Q: What does r2SCAN-D4//ωB97X-D3(BJ) give for the gas-phase dissociative ionization e⁻ + As(NEt2)2(OH) → As(NEt2)(OH)⁺ + NEt2 + 2 e⁻ (remark: not checked against measurements)?
A: The reaction threshold energy from thermochemistry at 0 K is 8.31 eV.

Task: estimate the CCSD(T)//ωB97X-D3(BJ) result for the electron-induced ion-pair dissociation of gaseous BCl$_{2}$(NC$_{4}$H$_{8}$) into the BCl$_{2}$⁻ anion and a rearranged NC$_{4}$H$_{8}$⁺ cation (ligand: pyrrolidino) (remark: not checked against measurements).
Answer: reaction threshold energy from thermochemistry at 0 K 9.23 eV

Task: estimate the CCSD(T)//ωB97X-D3(BJ) result for the gas-phase dissociative ionization e⁻ + Htriaz → CH3CHNNNHCH(CH3)2 + CH3⁺ + 2 e⁻ (parent molecule: 1,3-diisopropyltriazene).
Answer: reaction threshold energy from thermochemistry at 0 K 12.83 eV

Q: What does ωB97M-V//ωB97X-D3(BJ) give for the gas-phase ion-pair formation e⁻ + WCl4(OiPr)2 → WCl3(OiPr)2⁺ + Cl⁻ + e⁻ (remark: not checked against measurements)?
A: The reaction threshold energy from thermochemistry at 0 K is 6.18 eV.

Q: What does PBE0-D3(BJ)//ωB97X-D3(BJ) give for the gas-phase dissociative electron attachment e⁻ + WCl5(py) → WCl4(py) + Cl⁻ (py: pyridine) (remark: not checked against measurements)?
A: The reaction threshold energy from thermochemistry at 0 K is -0.74 eV.

Task: estimate the r2SCAN-D4//ωB97X-D3(BJ) result for the gas-phase dissociative ionization e⁻ + Cr(CO)4(PH3) → Cr(CO)3(PH3)⁺ + CO + 2 e⁻ (remark: not checked against measurements; a ground state's spin is unsure).
Answer: reaction threshold energy from thermochemistry at 0 K 8.85 eV

Q: What does ωB97M-V//ωB97X-D3(BJ) give for the gas-phase dissociative ionization e⁻ + CrO2(OH)(OiPr) → CrO2(OH) + OiPr⁺ (rearranged) + 2 e⁻ (remark: not checked against measurements; the double hybrid and the other functionals disagree)?
A: The reaction threshold energy from thermochemistry at 0 K is 8.44 eV.

Task: estimate the B2GP-PLYP-D3(BJ)//ωB97X-D3(BJ) result for the gas-phase dissociative ionization e⁻ + BMe3(SMe2) → BMe3 + Me2S⁺ + 2 e⁻ (remark: not checked against measurements).
Answer: reaction threshold energy from thermochemistry at 0 K 8.81 eV